Computed values

We ran LDA on Sc2Ge2Te5 [P-3m1, No. 164] (P-3m1 configuration, 14% heteroatomic pairs) (remark: doubtful: it includes the strain energy of another functional's geometry) and found that its ΔE relative to the P-3m1 ordered structure (29% unlike pairs) is -8.211 meV per atom. We ran r2SCAN on Hg2Sb2Te5 [P3m1, No. 156] (P3m1 configuration, 29% heteroatomic pairs) (remark: doubtful: it includes the strain energy of another functional's geometry) and found that its ΔE relative to the P-3m1 ordered structure (29% unlike pairs) is 39.18 meV per atom. We ran PET-OMat-S (machine-learned potential) on Ge2V2Te5 [P-3m1, No. 164] (P-3m1 configuration, 0% heteroatomic pairs) (remark: doubtful: it includes the strain energy of another functional's geometry) and found that its ΔE relative to the P-3m1 ordered structure (29% unlike pairs) is 32.94 meV per atom.